DFT results

We ran DD-r2SCANH on GaSeI (space group C2/m) and found that its calculated smallest direct gap is 2.756 eV.